DFT results

* AlCuNi (I-4m2): MACE-MPA-0 (machine-learned potential) E_form 0.01 eV per atom
* CdMg2Cl6 (C2/m): PBE+D3(BJ) E_form -1.72 eV per atom
* Hg3Sb2 (Pn-3m): PBEsol E_form 0.21 eV per atom
* In4BP3Sb2 (R3m): r2SCAN (remark: doubtful: it includes the strain energy of another functional's geometry) E_form 0.10 eV per atom
* CuAuCo (P3m1): MACE-MPA-0 (machine-learned potential) E_form 0.23 eV per atom
* Nb2S5 (I4/mmm): PET-OMAD-S (machine-learned potential) E_form -0.47 eV per atom
* CaSrTi2O6 (Amm2): PBEsol E_form -3.25 eV per atom
* CsGaOS (Pmm2): PBE (remark: doubtful: it includes the strain energy of another functional's geometry) E_form -1.07 eV per atom